At the GGA-PBEsol level, tetragonal MoNi₆Al [No. 123] shows a B0 of 227 GPa.

According to GGA-PBEsol, orthorhombic WMoRu₄Rh₂ [No. 38] has a B0 of 328 GPa.

According to GGA-PBEsol, monoclinic K₂Ag₂ThS₄ [No. 12] has a B0 of 38 GPa.

According to EAM (force field), tetragonal WPt₂Cu [No. 123] has a B0 of 188 GPa.